compound	symmetry	method	result
La5AuZn4	P4/mmm, #123	DFT (r2SCAN)	electrons per atom (filled shells, La 5d) 2.6; band centre from the Fermi level (filled shells, La 5d) -1.68 eV; electrons per atom (filled shells, La 4f) 0.2; band centre from the Fermi level (filled shells, La 4f) -1.15 eV; electrons per atom (filled shells, Au 5d) 9.5; band centre from the Fermi level (filled shells, Au 5d) -4.90 eV
LiMo2O5(AsO4)	Pmmn, #59	DFT (r2SCAN)	electrons per atom (filled shells, Mo 4d) 3.4; band centre from the valence band top (filled shells, Mo 4d) -3.85 eV; electrons per atom (filled shells, As 4s) 0.5; band centre from the valence band top (filled shells, As 4s) -8.96 eV; electrons per atom (filled shells, As 4p) 1.1; band centre from the valence band top (filled shells, As 4p) -4.94 eV
YNi3Ga2	P6/mmm	DFT (r2SCAN)	electrons per atom (filled shells, Y 4d) 2.1; band centre from the Fermi level (filled shells, Y 4d) -3.01 eV; electrons per atom (filled shells, Ni 3d) 8.9; band centre from the Fermi level (filled shells, Ni 3d) -2.19 eV; electrons per atom (filled shells, Ga 4s) 1.2; band centre from the Fermi level (filled shells, Ga 4s) -7.38 eV
DyMg	Pm-3m, #221	DFT (r2SCAN)	electrons per atom (filled shells, Dy 5d) 2.5; band centre from the Fermi level (filled shells, Dy 5d) -1.12 eV
Nb4MoSe10	R3m	r2SCAN+rVV10	electrons per atom (filled shells, Nb 4d) 4.1; electrons per atom (filled shells, Mo 4d) 5.2; band centre from the Fermi level (filled shells, Mo 4d) -2.89 eV; electrons per atom (filled shells, Se 4p) 4.3; band centre from the Fermi level (filled shells, Se 4p) -3.11 eV
CsRb2Ge2I7	C2/m, #12	r2SCAN+rVV10	electrons per atom (filled shells, Ge 4p) 2.0; electrons per atom (filled shells, I 5p) 5.4; band centre from the valence band top (filled shells, I 5p) -2.29 eV
MgZrRhZn	F-43m, #216	DFT (r2SCAN)	electrons per atom (filled shells, Zr 4d) 3.5; band centre from the Fermi level (filled shells, Zr 4d) -2.10 eV; electrons per atom (filled shells, Rh 4d) 8.5; band centre from the Fermi level (filled shells, Rh 4d) -2.49 eV; electrons per atom (filled shells, Zn 3d) 9.9; band centre from the Fermi level (filled shells, Zn 3d) -7.42 eV
TlSbTeSe	R3m	r2SCAN+rVV10	electrons per atom (filled shells, Tl 6s) 1.9; band centre from the valence band top (filled shells, Tl 6s) -5.34 eV; electrons per atom (filled shells, Tl 6p) 1.1; electrons per atom (filled shells, Sb 5s) 1.9; band centre from the valence band top (filled shells, Sb 5s) -8.85 eV; electrons per atom (filled shells, Sb 5p) 2.6
CaAu12	I4/mmm, #139	DFT (r2SCAN)	electrons per atom (filled shells, Au 5d) 9.8; band centre from the Fermi level (filled shells, Au 5d) -4.27 eV
ordered Zr0.5Ti1.5Rh	P4mm, #99	DFT (r2SCAN)	electrons per atom (filled shells, Zr 4d) 3.2; band centre from the Fermi level (filled shells, Zr 4d) -1.83 eV; electrons per atom (filled shells, Ti 3d) 2.8; band centre from the Fermi level (filled shells, Ti 3d) -1.67 eV; electrons per atom (filled shells, Rh 4d) 8.3; band centre from the Fermi level (filled shells, Rh 4d) -3.33 eV
BaAuIn	P-6m2, #187	DFT (r2SCAN)	electrons per atom (filled shells, In 5p) 2.6; band centre from the Fermi level (filled shells, In 5p) -1.82 eV
Na3Li2SbO5	C2/m	DFT (r2SCAN)	electrons per atom (filled shells, Sb 5s) 0.7; band centre from the valence band top (filled shells, Sb 5s) -7.14 eV; electrons per atom (filled shells, Sb 5p) 1.1; band centre from the valence band top (filled shells, Sb 5p) -3.73 eV; electrons per atom (filled shells, O 2p) 5.2; band centre from the valence band top (filled shells, O 2p) -1.48 eV
Co(N2H5)2(SO4)2	P-1, #2	r2SCAN+U+rVV10	electrons per atom (filled shells, S 3p) 1.2; band centre from the valence band top (filled shells, S 3p) -6.59 eV; electrons per atom (filled shells, O 2p) 4.9; band centre from the valence band top (filled shells, O 2p) -3.39 eV
CuAu5Ga2	Pbam, #55	DFT (r2SCAN)	electrons per atom (filled shells, Cu 3d) 9.8; band centre from the Fermi level (filled shells, Cu 3d) -2.34 eV; electrons per atom (filled shells, Au 5d) 9.7; band centre from the Fermi level (filled shells, Au 5d) -4.87 eV; electrons per atom (filled shells, Ga 4s) 1.4; band centre from the Fermi level (filled shells, Ga 4s) -6.57 eV
La2RuPt3Al4	P-4m2	DFT (r2SCAN)	electrons per atom (filled shells, La 5d) 2.0; band centre from the Fermi level (filled shells, La 5d) -2.73 eV; electrons per atom (filled shells, La 4f) 0.2; band centre from the Fermi level (filled shells, La 4f) -2.06 eV; electrons per atom (filled shells, Ru 4d) 7.6; band centre from the Fermi level (filled shells, Ru 4d) -1.99 eV
MoPdAu	I4mm, #107	DFT (r2SCAN)	electrons per atom (filled shells, Mo 4d) 5.2; band centre from the Fermi level (filled shells, Mo 4d) -2.62 eV; electrons per atom (filled shells, Pd 4d) 9.2; band centre from the Fermi level (filled shells, Pd 4d) -3.38 eV; electrons per atom (filled shells, Au 5d) 9.6; band centre from the Fermi level (filled shells, Au 5d) -5.02 eV
Sr2FeAs2O6	C2/m, #12	r2SCAN+U	electrons per atom (filled shells, Fe 3d) 6.2; band centre from the valence band top (filled shells, Fe 3d) -3.16 eV; electrons per atom (filled shells, As 4s) 1.2; band centre from the valence band top (filled shells, As 4s) -7.94 eV; electrons per atom (filled shells, As 4p) 1.8; band centre from the valence band top (filled shells, As 4p) -4.58 eV
C10H10AuClN2S2	C2/c	r2SCAN+rVV10	electrons per atom (filled shells, N 2p) 3.1; band centre from the valence band top (filled shells, N 2p) -6.73 eV; electrons per atom (filled shells, H 1s) 0.6; band centre from the valence band top (filled shells, H 1s) -6.83 eV; electrons per atom (filled shells, Au 5d) 9.6; band centre from the valence band top (filled shells, Au 5d) -2.62 eV
C12H16Cs2N12O16Zn	C2/m, #12	r2SCAN+rVV10	electrons per atom (filled shells, O 2p) 4.8; band centre from the valence band top (filled shells, O 2p) -2.82 eV; electrons per atom (filled shells, N 2p) 4.0; band centre from the valence band top (filled shells, N 2p) -4.87 eV; electrons per atom (filled shells, H 1s) 0.4; band centre from the valence band top (filled shells, H 1s) -7.21 eV
Y2InS	R-3m, #166	r2SCAN+rVV10	electrons per atom (filled shells, S 3p) 4.6; band centre from the Fermi level (filled shells, S 3p) -5.25 eV
CaIrZnGe	R3m, #160	DFT (r2SCAN)	electrons per atom (filled shells, Ir 5d) 8.4; band centre from the Fermi level (filled shells, Ir 5d) -2.72 eV; electrons per atom (filled shells, Zn 3d) 10; band centre from the Fermi level (filled shells, Zn 3d) -7.44 eV; electrons per atom (filled shells, Ge 4s) 1.6; band centre from the Fermi level (filled shells, Ge 4s) -9.30 eV
Pt2AuIn	I4/mmm, #139	DFT (r2SCAN)	electrons per atom (filled shells, In 5p) 2.2; band centre from the Fermi level (filled shells, In 5p) -4.52 eV
Ba3Ir4Ga4	I-43m, #217	DFT (r2SCAN)	electrons per atom (filled shells, Ba 5p) 5.9; band centre from the Fermi level (filled shells, Ba 5p) -13.47 eV; electrons per atom (filled shells, Ir 5d) 8.2; band centre from the Fermi level (filled shells, Ir 5d) -2.44 eV; electrons per atom (filled shells, Ga 4s) 1.4; band centre from the Fermi level (filled shells, Ga 4s) -6.44 eV
CuAu4Zn5	P4/mmm, #123	DFT (r2SCAN)	electrons per atom (filled shells, Cu 3d) 9.8; band centre from the Fermi level (filled shells, Cu 3d) -3.34 eV; electrons per atom (filled shells, Au 5d) 9.8; band centre from the Fermi level (filled shells, Au 5d) -5.16 eV; electrons per atom (filled shells, Zn 3d) 10; band centre from the Fermi level (filled shells, Zn 3d) -7.89 eV